DFT results

Calculations on N at the Σ5 (210)[001] symmetric tilt grain boundary in fcc Ir (interstitial, 1.21 solute atoms per nm²) with LAK + Landauer transport (remark: the same calculation in r2SCAN missed its lab check on pure metals' clean boundaries; may not be converged) yield a RA_doped − RA_clean of 0.058 fΩ m², a specific resistance (resistance × area) of 0.545 fΩ m², an average reflection probability R of 52.4 % and an area-normalized Landauer conductance of 0.9614 ×10¹⁵ S/m².
Calculations on the CsCl-type NiAl Σ75 (3 -4 0)/(2 -11 10) asymmetric grain boundary (52.2°) decorated with C interstitials (rank 56 among 108 sites, lowest MLIP energy first, solute density 0.81 nm⁻²) with PBEsol + Landauer transport (remark: the same calculation in r2SCAN missed its lab check on pure metals' clean boundaries; may not be converged) yield a RA_doped − RA_clean of 0.133 fΩ m², a specific resistance (resistance × area) of 0.822 fΩ m², an electron reflection coefficient R (mean), (3 -4 0) side incidence of 45.7 %, an electron reflection coefficient R (mean), (2 -11 10) side incidence of 46.1 % and an area-normalized Landauer conductance of 0.5589 ×10¹⁵ S/m².